formula & case & theory & remark & result \\
\hline
bare, distorted (100) surface of cubic TaN & N atom (bonded to 2 C and Si, and to Ta of the surface; one of 2 alike) of intact adsorbed SiH2(NEt2)2, adsorption density 0.65 nm⁻² & r2SCAN ΔSCF on r2SCAN+rVV10 geometries & not checked against measurements; the thin slab distorts; the surface is metastable, as it has a lower form; the slab is probably too thin, so it may be 0.4 eV off; the hole is probably overscreened in this small cell & core-level N 1s binding-energy shift (relative to N bonded to 2 C and Si in gaseous SiH2(NEt2)2, after adding the adsorbate-free surface's work function) -0.35 eV; final-state (screening) part of the N 1s shift (relative to N bonded to 2 C and Si in gaseous SiH2(NEt2)2, after adding the adsorbate-free surface's work function) -2.31 eV \\
a regular As-As bond with added 2 H near the interface of Al2O3 on As-terminated In0.5Ga0.5As(001) & 1.2 Å into the In0.5Ga0.5As from interface 2, the lower As-terminated (001) face of In0.5Ga0.5As against Al2O3 & HISS & one site in one model; one charge is only metastable; the same calculation in HSE06 missed its lab check & defect transition level (+1/0) above EV of In₀.₅Ga₀.₅As -0.39 eV \\